{"compound": "tetragonal RuCoSi4", "space_group": "P4/mmm", "method": "SevenNet-0 (machine-learned potential)", "V/N [Å3/atom]": 13.9}
{"compound": "Cu6AlBi", "space_group": "Pmm2", "method": "PBE", "V/N [Å3/atom]": 14.6}